Q: What does hybrid DFT (HSE06) give for TeO$_3$ (space group P6$_3$22, no. 182) (remark: or more)?
A: The minimum vertical separation between the two lowest conduction bands near the CBM (HSE06) is 3 eV and the minimum vertical separation between the two lowest conduction bands near the CBM (HSE06, up to 5 eV) is 5.00 eV.